DFT results

When O-deficient site (V_O) with 2 H added, close to the a-HfO₂/a-SiO₂ interface (2.0 Å into the amorphous HfO2 from interface 1) is calculated with HSE06 (remark: one site in one model; the passivant doesn't stay bonded at the defect; the defect moves or rebonds away from this site; this method missed its lab check), the isotropic part of the 177Hf hyperfine tensor at the atom with the largest spin, charge state +3 is 48.2 MHz.